Simulation summary

We ran r²SCAN on Cu₂ZrAs₂ (P-3m1, trigonal) and found that its density of states within about 0.2 eV of the Fermi level is 0.141 states/eV per atom.